DFT results

We ran r2SCAN+rVV10 on rock-salt MgO(100) deposited on cubic Fe(100) (remark: an idealized interface; this method failed its lab check) and found that its relaxed-ion interfacial 1/C is -0.4 m²/F and its excess equivalent oxide thickness Δt_eq with ions relaxed in the field is -0.1 Å. We ran HSE06 with spin–orbit coupling on the junction between Al0.4375Ga0.5625As0.4375Sb0.5625 and InAlAs (In fraction 0.5), pseudomorphic on InP(001) and found that its CBM of the second layer relative to the first layer is -0.420 eV, its VBM of the first layer relative to the second layer is 0.565 eV, its calculated energy gap of the first layer is 1.284 eV and its calculated energy gap of the second layer is 1.429 eV. When cubic CdSe(110)/cubic InP(110) is calculated with r2SCAN+rVV10 (remark: this method missed its lab check), the CBM of the film relative to the substrate is -0.54 eV. We ran r2SCAN+rVV10 with HSE06 band edges on wurtzite-derived Zn2PN3(100) contacted by cubic AuZn(110) (remark: this method failed a lab check: a barrier's change between two metals on one substrate) and found that its electron Schottky barrier is 2.26 eV and its hole Schottky barrier is 1.95 eV. We ran r2SCAN+rVV10 on tetragonal CdGeAs2(110)/tetragonal CdSiAs2(110) (remark: not checked against measurements) and found that its VBM of the film relative to the substrate is 0.23 eV and its CBM of the film relative to the substrate is -0.76 eV. We ran r2SCAN+rVV10 with HSE06 band edges on R-3m YOF(0001) on Fm-3m Mg2Si(111) and found that its VBM of the film relative to the substrate is -5.27 eV and its CBM of the film relative to the substrate is 0.85 eV. We ran HSE06 with r2SCAN's spin-orbit shift on Mo0.5W0.5Te2 on PtTeS (remark: unreliable, as it has next to no gap) and found that its calculated energy gap of the bottom layer is 1.230 eV and its calculated energy gap of the top layer is 1.286 eV. We ran r2SCAN+rVV10 with HSE06 band edges on cubic AlAs(111)B/cubic AlP(111)A, fit 4 (remark: not checked against measurements) and found that its VBM of the film relative to the substrate is 0.71 eV and its CBM of the film relative to the substrate is 0.42 eV. When a film of Pd3Cd on HfO2 is calculated with r2SCAN (remark: a learned potential made the glass), the metal work function after separation from the dielectric is 4.525 eV and the unrelaxed W_ad is 1.083 J/m2. When I-42d CuGaSe2(103) on I-42d CuInSe2(103), fit 2 is calculated with r2SCAN+rVV10 (remark: not checked against measurements), the VBM of the film relative to the substrate is 0.01 eV and the CBM of the film relative to the substrate is 0.56 eV. When Pm-3m TmMg(100) on Cmc21 K2S3(010) is calculated with r2SCAN+rVV10 (remark: this method failed a lab check: work of separation), the work of separation is 3.57 J/m2. When cubic Mg2Ge(110) deposited on orthorhombic Ba2ZnAs2(010) is calculated with r2SCAN+rVV10, the work of separation is 0.65 J/m2, the minimum interfacial distance is 2.82 Å and the dipole-induced potential shift at the interface is 1.70 eV. When CuZn(110) on Sr-ended SrZrO3(101) (orthorhombic perovskite structure) is calculated with r2SCAN+rVV10 (remark: this method failed a lab check: a work of adhesion's change between two substrates), the work of separation is 1.17 J/m2, the work of adhesion (limited to the metal's work of cohesion) is 1.17 J/m2 and the wetting angle θ is 106 degrees. We ran r2SCAN on Sc deposited on AlGaSb2(110) and found that its specific interface energy γ_i is -2.51 J/m2. We ran r2SCAN on TiAl3 deposited on AlGaN2(000-1) and found that its specific interface energy γ_i is 0.05 J/m2. When Sb replacing As at the interface between Al0.5Ga0.5As and the GaAs(001) substrate (1.56×10¹⁴ per cm²) is calculated with HSE06, the impurity segregation energy (interface minus bulk GaAs) is 0.00 eV, the impurity segregation energy (interface minus bulk Al0.5Ga0.5As) is -0.13 eV, the site-energy difference ΔE (Al0.5Ga0.5As interior − GaAs interior) is 0.13 eV and the shift of the VBO and CBO (Al0.5Ga0.5As − GaAs) is 0.00 eV. When Ir2Si on H-terminated diamond(001) is calculated with r2SCAN with HSE06 band edges (remark: this method failed its lab check), the electron Schottky barrier is 4.88 eV and the hole Schottky barrier is 0.41 eV. We ran r2SCAN+rVV10 on ilmenite-type CaSnO3(10-14) deposited on tetragonal InGaSb2(100) [zincblende (110)] and found that its work of separation is 0.53 J/m2, its minimum interfacial distance is 1.92 Å and its dipole-induced potential shift at the interface is -0.23 eV. We ran r2SCAN+rVV10 on P-3m1 PdTe2(0001) on I-43d Bi4Ge3O12(110) (remark: this method failed a lab check: work of separation) and found that its work of separation is 0.33 J/m2. When Ta(110)/C-terminated Ti3AlC(111) is calculated with r2SCAN+rVV10, the work of separation is 5.41 J/m2, the work of adhesion (limited to the metal's work of cohesion) is 5.41 J/m2, the wetting angle θ is 27 degrees and the interface distance d_int is 1.23 Å. When ZrAs on GaN(000-1) is calculated with r2SCAN, the specific interface energy γ_i is 0.17 J/m2. We ran HSE06 with spin–orbit coupling on Si0.625Ge0.3125Sn0.0625/Si on Si(001) and found that its CBM of the second layer relative to the first layer is -0.090 eV, its VBM of the first layer relative to the second layer is 0.548 eV, its calculated energy gap of the first layer is 0.665 eV and its calculated energy gap of the second layer is 1.123 eV. When Y3Si5 on 6H-SiC(0001) is calculated with r2SCAN, the specific interface energy γ_i is 1.85 J/m2. When ReB2 on GaN(0001) is calculated with r2SCAN, the specific interface energy γ_i is 2.87 J/m2.